DFT results

[r2SCAN on r2SCAN+rVV10 geometries] Ta2O5 (amorphous), one H2O molecule, at the minimum-energy site of one simulation cell, centre 2.19 Å from the closest atom of the guest-free glass, closest contact H···O = 2.04 Å (remark: not checked against measurements; a learned potential made the glass; for the intact gas, which may also react with the glass): binding energy of the dissolved species in the host (free gas as zero, negative if bound) = -0.54 eV
[DD-PBE0 on r2SCAN geometries] additional iridium atom in the amorphous HfO2 matrix, net charge 0, mean of per-cell minimum-energy sites (remark: not checked against measurements; a learned potential made the glass; the glass settled further in some cells): solution energy relative to a free Ir atom = -2.89 eV